Simulation summary

Calculations on Li2CaSiS4 (I-42m) with r2SCAN+rVV10 yield a net magnetic moment μ of 0.00 μB/atom.